1. orthorhombic perovskite yttrium orthoscandate: r²SCAN magnetic moment 0.00 μB/atom
2. F-43m InP(110) on I4/mmm Bi2O2Te(103): r²SCAN+rVV10 with HSE06 band edges valence offset (film less substrate) -0.382 eV, conduction offset (film less substrate) 0.798 eV
3. Sr3P2O8 (01-12) (R-3m) grown on lutetium oxide (110) (Ia-3): r²SCAN+rVV10 work of separation 1.61 J/m², shortest distance across 2.12 Å, interface dipole -0.140 eV
4. P-3m1 SnS2(0001) on Fm-3m Rb2O(111): r²SCAN+rVV10 work of separation 0.508 J/m², shortest distance across 3.29 Å, interface dipole 3.53 eV
5. titanium disulfide (0001) (P-3m1) deposited on bismuth oxide (010) (P21/c): r²SCAN+rVV10 with HSE06 band edges valence offset (film less substrate) 0.289 eV, conduction offset (film less substrate) -2.16 eV
6. Cmcm TiSi2(010) on R32 Ga7Te10(01-12): r²SCAN+rVV10 (remark: this method failed a lab check: work of separation) work of separation 1.60 J/m²
7. molybdenum diboride (01-12) (R-3m) grown on bismuth ruthenate (111) (Fd-3m): r²SCAN+rVV10 work of separation 2.68 J/m², shortest distance across 1.41 Å, contact potential -0.601 eV
8. silica (100) (I-42d) deposited on Ca4Bi2O (001) (I4/mmm), fit 2: r²SCAN+rVV10 with HSE06 band edges valence offset (film less substrate) -5.29 eV, conduction offset (film less substrate) 1.62 eV
9. palladium (001)/WC-terminated ditungsten carbide (110) interface: r²SCAN+rVV10 work of separation 4.18 J/m², work of adhesion (at most twice the metal's surface energy) 4.18 J/m², contact angle 5.83 degrees, spacing 1.57 Å
10. sodium (111) (Im-3m) grown on LaNi2 (111) (Fd-3m), fit 2: r²SCAN+rVV10 work of separation 0.915 J/m², shortest distance across 2.98 Å, contact potential -0.641 eV
11. Ta3Al2C (100) (P4132) grown on Hf2N2S (01-11) (P-3m1): r²SCAN+rVV10 (remark: this method failed a lab check: work of separation) work of separation 2.31 J/m²
12. Ca2AsI (10-11) (R-3m) deposited on gallium arsenide (110) (F-43m): r²SCAN+rVV10 with HSE06 band edges valence offset (film less substrate) 0.445 eV, conduction offset (film less substrate) 1.24 eV
13. gold (110) (Fm-3m) grown on barium magnesium fluoride (010) (Cmc21): r²SCAN+rVV10 shortest distance across 2.52 Å, interface dipole 0.749 eV
14. Fm-3m Au(100) on Pm-3m Na3OCl(100), fit 2: r²SCAN+rVV10 with HSE06 band edges (remark: this method failed a lab check: a barrier's change between two metals on one substrate) electron barrier 1.88 eV, hole barrier 1.78 eV
15. niobium-tin (100) (Pm-3n) contact to CaGeN2 (001) (I-42d): r²SCAN+rVV10 with HSE06 band edges (remark: this method failed a lab check: a barrier's change between two metals on one substrate) electron barrier 1.57 eV, hole barrier 2.44 eV
16. I4/mmm Na4OI2(001) on Fd-3m Si(110), fit 2: r²SCAN+rVV10 work of separation 0.178 J/m², shortest distance across 3.23 Å, interface dipole -0.648 eV